compound  space group  functional  calculated band gap E_g [eV]
CLaN3Th3  #221  DFT-HSE06  0.00